LAK on r²SCAN geometries run on amorphous InGaZnO4, O atom (neighbours Ga at 1.90 Å (which has 4 O), Ga at 1.91 Å (4 O), Zn at 2.06 Å (4 O); 2.42 Å from the defect) at interstitial H (charge 0; as H on metal; nearest metals Zn at 1.6 Å, In at 2.0 Å, Zn at 2.5 Å, Zn at 2.7 Å and Ga at 3.0 Å) (remark: a learned potential made the glass; the structure isn't a minimum in HSE06; this form is never the stable one in HSE06) finished: Fermi contact coupling A_iso of ¹⁷O = -35.7 MHz, ¹⁷O hyperfine tensor eigenvalue closest to zero = -15.7 MHz, intermediate-magnitude principal value of the ¹⁷O hyperfine tensor = -15.8 MHz, ¹⁷O hyperfine tensor eigenvalue of greatest magnitude = -75.5 MHz